Simulation summary

RuWMo2 in Fm-3m (on the lattice of NbWMo2) was studied in DFT-PBE, where its K0 equals 215 GPa.